First-principles data

Rb2KPbF8 (P2/m) was studied in DFT (r2SCAN), where its opposite-spin valence band edge below the VBM equals 0.04 eV and its E_CBM(opposite spin) − E_CBM equals 2.05 eV.

Within r2SCAN+U, NaCeP2O7 (Pnma) is found to have an opposite-spin valence band edge below the VBM of 2.36 eV and an E_CBM(opposite spin) − E_CBM of 0.88 eV.

PuBr2Cl2 (Cmmm) was studied in r2SCAN+rVV10, where its opposite-spin valence band edge below the VBM equals 0.41 eV and its E_CBM(opposite spin) − E_CBM equals 1.29 eV.

RbKUF6 (P-31c) was studied in r2SCAN+U, where its opposite-spin valence band edge below the VBM equals 4.00 eV and its E_CBM(opposite spin) − E_CBM equals 0.63 eV.